Calculated properties

formula & symmetry & system & theory & remark & result \\
\hline
CsKH2I4 & I422 & - & HSE & - & calculated band gap 4.66 eV \\
tetragonal La-Ag-Mg-Al compound LaAgMgAl$_4$ & P4/mmm & - & LDA & - & energy of formation -0.20 eV per atom \\
cubic SrAu$_4$Sb (strontium gold antimonide) & F$\bar{4}$3m & - & AM05 & - & volume 20.9 Å³ per atom \\
Tl3TaTe4 & I-43m & - & LDA & - & calculated band gap 1.20 eV \\
orthorhombic ordered Cd$_{0.5}$Hg$_{0.25}$Zn$_{0.25}$S & Pmm2 & - & PBEsol+D3(BJ)+U & - & volume 22.6 Å³ per atom \\
cubic Ca-La-Cu-Ga compound CaLaCuGa & F$\bar{4}$3m & - & GGA-PBEsol & - & elastic constant C44 33.60 GPa; Drude plasma energy (mean over directions) 4.400 eV; resistivity times mean free path, ρλ (mean over directions) 12.96 10⁻¹⁶ Ω m²; Poisson's ratio (Hill average) 0.287; longitudinal speed of sound in a polycrystal 3.999 km/s; transverse speed of sound in a polycrystal 2.184 km/s \\
cubic V-Mo-Ir compound V$_2$MoIr & Fm$\bar{3}$m & - & GGA-PBEsol & - & volume 13.6 Å³ per atom \\
tetragonal Mg-Y-Cu compound MgYCu$_2$ & P4/mmm & - & HSE03 & - & density of states within about 0.2 eV of the Fermi level 0.528 states/eV per atom; mean Fermi velocity 5.350 10⁵ m/s \\
triclinic In$_2$YCsBr$_5$Cl & P1 & - & HISS & - & hole mass (harmonic mean over directions) 1.080 m_e; highest zone-centre vibration of the computed cell 237.4 cm⁻¹; energy of mixing from CsYIn2Cl6 and CsYIn2Br6 in the R3 structure -1.253 meV/atom \\
cubic Sc-Ni-Au compound ScNi$_4$Au & F$\bar{4}$3m & uniaxial strain ∥ [111]: +3.6%, transverse dimensions constant & PET-MAD-S 1.6 (machine-learned potential) & - & energy relative to the unstrained cell 13.21 meV/atom; uniaxial stress, positive in tension 8.770 GPa \\
In2Al3Sb5 & R3m & - & GGA-PBEsol & without LO-TO splitting & top optical phonon 318 cm⁻¹ \\
rhombohedral Zr-Hf-Ir compound Zr$_2$Hf$_3$Ir & R$\bar{3}$m & - & MACE-MPA-0 (machine-learned potential) & - & volume 21.1 Å³ per atom \\
hcp Cd & P63/mmc & at 1.5 GPa & HSE & without LO-TO splitting & top optical phonon 91 cm⁻¹ \\
orthorhombic Zn$_3$STe$_2$ & C222 & - & GGA-PBEsol & - & mean electron mass 0.07 electron masses \\
monoclinic ordered Rb$_{0.5}$Na$_{0.5}$InBr$_2$ & P2/m & - & r²SCAN & - & energy of formation -1.36 eV per atom \\
orthorhombic Sr-Ga-Al compound Sr$_2$Ga$_2$Al & Immm & - & HSE12s & - & lowest optical phonon at the zone centre (negative if imaginary) 74.22 cm⁻¹ \\